| crystal | symmetry | system | theory | remark | density of electronic states g(E) within roughly 0.4 eV on either side of the Fermi level [states/eV per atom] |
|---|---|---|---|---|---|
| hafnium zirconium carbide Hf2Zr5C7 | R-3m, rhombohedral | V_Zr⁰ (site 3 of 3), supercell of 42 atoms | HSEsol | - | 0.221 |
| Ti-In compound Ti3In | Pm-3n, cubic | - | r²SCAN+SOC | - | 1.343 |
| zirconium indium nitride Zr4InN2 | Cmcm, orthorhombic | Ga_In, 1/4 substitution | DFT (PBEsol) | doubtful: it relaxed to a cell whose proportions differ from the given one's by over 8% | 0.391 |
| Pt-In compound Pt2In3 | P-3m1, trigonal | Ag_Pt, Ag doping level: 8.33% | r2SCAN meta-GGA | - | 0.240 |